First-principles data

* Hf4PtSe6Te4 (space group P3m1, trigonal), neutral vacant selenium site (VSe) (site 2 of 6), supercell size: 45 atoms: r2SCAN+D3(BJ) density of states within about 0.4 eV of the Fermi level 0.271 states/eV per atom
* Hf3Mo4N4Ti (space group I4mm, tetragonal): MVS density of states within about 0.4 eV of the Fermi level 0.435 states/eV per atom
* Cs2Te3 (space group Cmc21), (110) surface, 6.9 Å film: HSE06@PBE calculated smallest direct gap 1.865 eV
* Ca4LaSe5 (space group I4/mmm, tetragonal), neutral vacant selenium site (VSe) (next to 2 Ca and 4 La), supercell size: 30 atoms: r²SCAN density of states within about 0.4 eV of the Fermi level 0.253 states/eV per atom
* GeInTe2 (space group R-3m, rhombohedral), (11-20)-oriented surface, 4.3 Å thin film: DFT-LDA (remark: doubtful: it includes the strain energy of another functional's geometry) surface energy 0.4 J/m²
* Ca2Nb2O7 (space group Fd-3m, cubic), silicon dopant on a niobium site (SiNb), 1 of 8 replaced: GGA-PBEsol net spin moment of the cell 1 μB, largest spin moment on one atom 0.216 μB
* Pd2VZn (space group P4/mmm, tetragonal): r²SCAN density of states within about 0.2 eV of the Fermi level 0.597 states/eV per atom, mean Fermi velocity 4.066 10⁵ m/s
* Ti2VSi2 (space group P4/mbm), Ge substituting for Si, 1 in 12: r²SCAN substitution energy 0.4 eV
* CoSiZr2 (space group Pmc2_1, orthorhombic), (010)-oriented surface, 10.6 Å thin film: HSE (remark: doubtful: it includes the strain energy of another functional's geometry) surface energy 2.1 J/m²
* In2Rh2Sn (space group P4/mbm, tetragonal), silicon dopant on a tin site (SiSn), 1 of 6 replaced: GGA-PBEsol substitution energy 0.0 eV
* La6ZnBi2 (space group P-62m), (10-10) surface, 22.4 Å film: GGA-PBEsol work function 2.9 eV
* Al6Ni5Pt (space group Pmmm, orthorhombic): r2SCAN+rVV10 density of states within about 0.4 eV of the Fermi level 0.412 states/eV per atom
* Ru2ScZr (space group Fm-3m, cubic), neutral ruthenium-on-scandium antisite (RuSc), supercell size: 32 atoms: r²SCAN (remark: doubtful: the average over energy may be far from the value at the Fermi level itself, and can even change the other way) density of states within about 0.4 eV of the Fermi level 0.461 states/eV per atom
* Au2MgMn (space group P4/mmm, tetragonal), (110)-oriented surface, 6.8 Å thin film: GGA-PBEsol work function 4.3 eV
* Cu3GaZr2 (space group Fmmm, orthorhombic): AM05 density of states within about 0.4 eV of the Fermi level 0.705 states/eV per atom
* Ca2Cu4Mg (space group I4/mcm, tetragonal), (101)-oriented surface, 6.0 Å thin film: r²SCAN surface energy 0.9 J/m²
* Cs2BeO2 (space group C2/m), neutral O vacancy (next to 2 Be), 30-atom cell: GW (G₀W₀@r2SCAN) calculated gap between filled and empty levels 2.291 eV
* BaO5Sr4 (space group C2/m, monoclinic), selenium dopant on an oxygen site (SeO) (next to 2 Ba and 4 Sr), 4% Se doping: r2SCAN+D4 calculated widest gap near the Fermi level 3.218 eV, calculated gap between filled and empty levels 3.218 eV
* BeSeTe3Zn3 (space group Cm, monoclinic), (010)-oriented surface, 6.2 Å thin film: HISS calculated band gap 3.0 eV
* Mg2O3Zn (space group Ama2, orthorhombic), (010)-oriented surface, 7.9 Å thin film: GGA-PBEsol surface energy 0.8 J/m²
* Cu2Ge2Mg2Y (space group R-3m, rhombohedral), tin dopant on a germanium site (SnGe), 1 of 8 replaced: DFT-LDA density of states within about 0.4 eV of the Fermi level 0.235 states/eV per atom
* Hf2Se4Te2Ti (space group C2/m, monoclinic): r²SCAN (remark: doubtful) density of states within about 0.4 eV of the Fermi level 0.273 states/eV per atom
* AlCaGaZn2 (space group I-4m2, tetragonal), (100)-oriented surface, 6.1 Å thin film: HSE density of states within about 0.2 eV of the Fermi level 0.474 states/eV per atom
* Ag3Sr2Zn (space group Fmmm, orthorhombic), sodium dopant on a strontium site (NaSr) (next to 8 Ag and 4 Zn), 1 of 12 replaced: r²SCAN substitution energy 1.1 eV
* Ag5Cu (space group Amm2, orthorhombic), platinum dopant on a copper site (PtCu), 1 of 6 replaced: r²SCAN lattice constant a 4.689 Å, lattice constant b 2.844 Å, lattice constant c 14.84 Å, mean distance from the doped site to its 12 nearest neighbours 2.842 Å, change in volume per atom 0.465 %
* Ga2In2S3Te3, nanosheet: GGA-PBEsol (remark: doubtful) electron affinity 4.9 eV
* Ga2In3N5 (space group Cm, monoclinic), silicon dopant on a nitrogen site (SiN) (site 2 of 5), 1 of 15 replaced: DFT-LDA (remark: doubtful: it includes the strain energy of another functional's geometry) substitution energy 4.1 eV
* Ba2N2Ni (space group I4/mmm, tetragonal), (001)-oriented surface, 12.6 Å thin film: r²SCAN magnetic moment 0.4 μB per atom
* MgZnGeO4 (space group Cm): r²SCAN electron effective mass 0.32 electron masses
* NbSi4Ti (space group C2/m, monoclinic), neutral vacant niobium site (VNb), 36-atom supercell, referenced to the pure elements: WC (remark: doubtful: it includes the strain energy of another functional's geometry) formation energy 1.8 eV
* N2ScTi2 (space group Immm, orthorhombic), (010)-oriented surface, 10.3 Å thin film: r²SCAN surface energy 1.9 J/m²
* GeSiTa (space group P3_112, trigonal): DFT-LDA volume 15 Å³ per atom